Computed values

Formula, Space group, experiment, Theory, ΔE_f [eV per atom]
ZnPtLa2, P21/m, -, r2SCAN, -0.79
NiRe, P4/mmm, -, r2SCAN, 0.10
RuMn2Si, F-43m, -, r2SCAN, -0.37
Ba2P2Se6, P21/c, -, r2SCAN, -1.21
SnZnCu2Te2Se2, C2, -, r²SCAN+rVV10, -0.34
Ga2Ni3Sc, P63/mmc, -, r2SCAN, -0.56
Fe4Al3Si, P4/mmm, -, r2SCAN, -0.23
tetragonal PtO, -, formation enthalpy = -71.2 kJ/mol (298 K), r²SCAN+rVV10, -0.42
BaSbO3, Fm-3m, -, r2SCAN, -2.20
Cs2N3Cl, P4/mbm, -, r²SCAN+rVV10, -0.95
Sc6S5, C2/m, -, PBEsol, -1.85
HgCu2SiSe2S2, C2, -, r2SCAN, -0.42
FeAlTiO5, Cmc21, -, r2SCAN, -2.77
elpasolite Cs2NaYF6, Fm-3m, -, r²SCAN+rVV10, -3.65
Mn16NaO32, Pm, -, r²SCAN+U, -1.86
ceria (CeO2), Fm-3m, "formation enthalpy = -260.2 kcal/mol (fluorite, 298 K)", r2SCAN, -3.72
monoclinic Co3Se4, -, "Co0.75Se (alloy, γ): formation enthalpy = -71.4 kJ/mol (873 K result recalculated to 298 K with estimated heat capacity, isopiestic vapour pressure)", r²SCAN+rVV10, -0.32
SnMnSr2O6, Fm-3m, -, r²SCANh, -2.49
Sn2FeCuSr2O6, Pnc2, -, r²SCAN+U, -1.99
VO2, C2, "VO2 (distorted TiO2 type, P21/c): formation enthalpy = -718 kJ/mol", HSE06, -2.60
CsTe4, P21/c, -, r²SCANh, -0.49
RbNaO2H2, I4/mcm, -, r²SCAN+rVV10, -1.45
Ba3B2O6, R-3c, -, r2SCAN, -3.02
K2PO3F, Pnma, -, r2SCAN, -2.61